{"formula": "an antiparallel bilayer of CdI2-type ZnCl2 on GaS midway between AbbA BaC and AbbA CbA stacking", "case": "sites lettered from the bottom, anions in capitals, strained to a common lattice", "xc": "r²SCAN+rVV10", "remark": "not checked against measurements", "relative stacking energy (AbbA BaC set to zero) [meV per unit cell]": 11.92, "interlayer distance between facing atomic planes [Å]": 3.259, "Δφ (electrostatic potential in vacuum, above minus below) [mV]": 66.8}
{"formula": "an antiparallel bilayer of MgBr2 on GaSe with its upper layer shifted 1/6 of the cell's long diagonal from AbbA AcB stacking", "case": "sites lettered from the bottom, anions in capitals, strained to a common lattice, AbbA BaC is at 1/3", "xc": "r²SCAN+rVV10", "remark": "not checked against measurements", "relative stacking energy (AbbA BaC set to zero) [meV per unit cell]": 34.61, "interlayer distance between facing atomic planes [Å]": 3.682, "Δφ (electrostatic potential in vacuum, above minus below) [mV]": 57.4}